[r²SCAN] TaV3B4 (Cm, #8): average bond length from Ta to its 7 closest atoms = 2.325 Å, average bond length from V to its 7 closest atoms = 2.298 Å